DFT results

B2 HfCo (Pm-3m)
functional: DFT (r2SCAN)
shear elastic modulus: 86 GPa
Young's modulus: 216 GPa